First-principles data

r²SCAN run on monoclinic BiInSb₂Te₆ (C2, monoclinic), Imm2 order with 42% unlike pairs (remark: doubtful: it includes the strain energy of another functional's geometry) finished: energy per atom referenced to the Imm2-ordered phase with 67% unlike pairs = -2.423 meV per atom